Calculated properties

Within r²SCAN, NbMnB4 (space group P6/mmm) is found to have a maximum magnetic moment on an individual atom of 2.86 μ_B, a μ_0M_s of 0.63 T, a Fermi-level spin polarization magnitude of 3 % and a min(E_non-FM) − E_FM of 9 meV per magnetic atom.
Cs3K3Pd2PtC6 (space group C2) was studied in r²SCAN, where its D_calc equals 4.14 g/cm^3, its decomposition energy (negative if stable) equals 27 meV/atom and its E_coh equals 4.35 eV per atom.
RbKTa2O6 (space group R3m) was studied in HSE, where its computed energy gap equals 3.73 eV.
Ni2RhIr2 (space group Cmcm) was studied in r2SCAN+rVV10, where its compression modulus equals 312 GPa.
The (11-2) surface of Sc4ZrAu5 (space group C2/m) was studied in r²SCAN, where its surface energy per unit area equals 1.26 J m⁻².
Within r²SCAN, MnCu7 (space group C2/m) is found to have a D_calc of 8.77 g/cm^3, a decomposition energy (negative if stable) of 6 meV/atom, an E_coh of 3.83 eV per atom and a density of states at the Fermi level of 0.32 per eV per atom.
palladium(II) oxychloride (space group I41/amd) (gap: G0W0, wavelength: 193, period: 100, width: 30, height: 150) was studied in r2SCAN with the gap of G0W0 from r2SCAN, with independent particles, where its film RI at 193 nm equals 2.00 and its thin-film extinction coefficient (k) at λ = 193 nm equals 1.25.
silver indium telluride (space group R3m) (temperature: 300, bands: hse06, doping: 20) was studied in Boltzmann transport at a constant relaxation time (r2SCAN's bands fitted to HSE06's, with spin-orbit coupling), where its Seebeck coefficient at room temperature and a hole concentration of 10²⁰ cm⁻³ in the constant relaxation time approximation equals 78 μV K⁻¹, its hole conductivity effective mass m*_c (p = 10²⁰ cm⁻³, T = 300 K) equals 0.40 mₑ and its p-type Fermi surface complexity factor N_v*K* at 10²⁰ cm⁻³ and 300 K equals 2.1.
ordered Ta0.5Nb0.5N (space group P-6) (start: r²SCAN) was studied in G0W0 from r2SCAN, where its G0W0 electron lifetime at 2 eV equals 15.3 fs, its G0W0 electron inelastic scattering length at 2 eV equals 4.6 nm, its inelastic lifetime τ of 2 eV holes in the G0W0 approximation equals 18.3 fs, its inelastic scattering length of holes at 2 eV in the G0W0 approximation equals 5.7 nm and its G0W0 electron inelastic scattering length at 5 eV equals 0.7 nm.
Rb6MnInO6 (space group P21) was studied in r2SCAN+U, where its shear modulus equals 14 GPa and its tensile modulus equals 38 GPa.
Within r²SCAN, ZnBeGeSiN4 (space group I-4) is found to have a net magnetization of 0.00 Bohr magnetons per atom.
bismuth arsenate (space group C2/c) was studied in HSE, where its computed energy gap equals 3.97 eV.
Within r²SCAN, Li3Ni7TiO11 (space group Cm) is found to have an average volume per atom of 8.8 A^3/atom.
Ba7Cd2Zn4Hf4O21 (space group Cm) was studied in r²SCAN, where its shear modulus equals 37 GPa and its tensile modulus equals 97 GPa.
Tl2AgAl3Si3O12 (space group P3) was studied in DD-RSH-CAM with spin-orbit coupling, where its computed DD-RSH-CAM direct–fundamental gap difference E_g,dir − E_g equals 0.38 eV.
Within r²SCAN, Sc2H2S (space group P-3m1) is found to have a D_calc of 3.31 g/cm^3, a decomposition energy (negative if stable) of -28 meV/atom, an E_coh of 4.46 eV per atom and a density of states at the Fermi level of 0.17 per eV per atom.
The (10-17) surface of KCd4P3 (space group R-3m) was studied in r2SCAN+rVV10, where its surface energy per unit area equals 0.63 J m⁻².
AlSi3C3N (space group Pmm2) was studied in HSE, where its computed energy gap equals 2.18 eV.
Within r2SCAN+rVV10, Ca4SnTe5 (space group C2/m) is found to have an average volume per atom of 32.1 A^3/atom.
Within r2SCAN+U, BaCu14O8 (space group F222) is found to have a D_calc of 5.86 g/cm^3 and a decomposition energy (negative if stable) of 27 meV/atom.
MoTc6C (space group P3m1) was studied in r²SCAN, where its r2SCAN Fermi-surface spread of the superconducting gap Δ_k, including any spin-orbit correction equals 32 %, its London magnetic penetration depth of the defect-free crystal (r2SCAN plus any SOC correction) equals 52 nm, its clean-limit coherence length (r2SCAN, with any SOC correction) equals 22 nm, its λ × mean-squared phonon energy from r2SCAN (SOC correction included, if any) equals 446 meV² and its ω_log (r2SCAN, with any SOC correction) equals 17.6 meV.
Ta2CuC (space group P63/mmc) was studied in r²SCAN, where its net magnetization equals 0.00 Bohr magnetons per atom.
Nd3AlS6 (space group Cmc21) was studied in HSEsol (remark: without LO-TO splitting), where its highest optical phonon frequency at Γ equals 460 cm^-1.
Within r2SCAN+rVV10, PbSnTeSe (space group P4/nmm) is found to have a D_calc of 7.26 g/cm^3 and an E_coh of 3.38 eV per atom.
Within r2SCAN+U, Cu4Co3AlO8 (space group R-3m) is found to have an average volume per atom of 9.9 A^3/atom.
Li3SnGe2 (space group Cmcm) (compare: mixture) was studied in GGA-PBEsol, where its V_PBEsol equals 18.20 A^3/atom and its PBEsol formation enthalpy ΔH_f at 0 K equals -0.252 eV per atom.
Mg2CuIn (space group P4/mmm) was studied in GGA-PBEsol, where its enthalpy of formation equals -0.08 eV per atom.
Be2Ge3O8 (space group P21/c) was studied in r²SCAN, where its D_calc equals 5.24 g/cm^3, its decomposition energy (negative if stable) equals 80 meV/atom and its E_coh equals 5.33 eV per atom.
Within r²SCAN, LiSrFeAs2 (space group Cccm) is found to have a maximum magnetic moment on an individual atom of 3.06 μ_B, a μ_0M_s of 0.00 T, a Fermi-level spin polarization magnitude of 0.00 % and a min(E_non-FM) − E_FM of -206.9 meV per magnetic atom.
Within r²SCAN, Rb4CaO3 (space group Cc) is found to have a shear modulus of 15 GPa and a tensile modulus of 39 GPa.
Within GGA-PBEsol, MnFeCo6 (space group P4/mmm) is found to have a minimum eigenvalue of the electron-phonon resistivity tensor ρ_e-ph at room temperature of 6.21 micro-ohm cm, an average current spin polarisation with electron–phonon scattering alone of 91 %, an unsigned mean current spin polarisation with phonon scattering alone of 91 % and a maximum spin polarization of the phonon-limited current over all directions of 91 %.
Sc4CON2 (space group P4/mmm) (spin-orbit: if heavy) was studied in anisotropic Eliashberg theory in r2SCAN, where its T_c (anisotropic Eliashberg, r2SCAN, any SOC correction included) equals 0.7 K.